Sr$_2$CrTcO$_6$ (space group I4/m, No. 87) was studied in r²SCAN+U, where its calculated band gap equals 0.0 eV. Pt$_2$HfGe (space group P6$_3$/mmc, No. 194) was studied in DFT (r2SCAN), where its bulk modulus equals 196 GPa. Within DFT (r2SCAN), CsAuTeO5 (space group C2/m) is found to have a volume of 28 Å³/atom. K$_2$LiLuCl$_6$ (space group Fm$\bar{3}$m, No. 225) was studied in r²SCAN+rVV10, where its bulk modulus equals 28 GPa. LaAuCdAs$_2$ (space group P2/m, No. 10) was studied in r²SCAN+rVV10, where its shear modulus equals 31 GPa and its Young's modulus equals 82 GPa. Eu$_2$IrPt (space group Amm2, No. 38) was studied in DFT (r2SCAN), where its net moment equals 3.3 μB/atom. LuScPt$_2$In (space group P4/mbm, No. 127) (spin polarisation off) was studied in DFT (r2SCAN), where its energy of formation equals -1.2 eV/atom. Within DFT-LDA, Zn$_7$Ga$_6$ (space group R$\bar{3}$, No. 148) is found to have a volume of 15 Å³/atom.